Calculated properties

With HISS, we obtain for tetragonal ZrPtAg (I4mm) an elastic constant C13 of 101.3 GPa, an elastic constant C33 of 243.3 GPa, an elastic constant C44 of 70.51 GPa and a ν_H of 0.316.

With vdW-DF3-opt2, we obtain for PbHgBr2I2 (C2/m) a lowest zone-center optical phonon frequency (negative if imaginary) of 21.53 cm-1.